DFT results

## WTiO$_4$ [Cmmm, no. 65], +2% biaxial strain in the (010) plane
PBE results
DOS within ~0.2 eV of E$_F$: 0.668 states/eV per atom

## wurtzite ZnSe [P63mc]
PBE+D3(BJ) results
calculated band gap: 1.5 eV
expt.: band gap = 2.8 eV (wurtzite, 300 K, direct)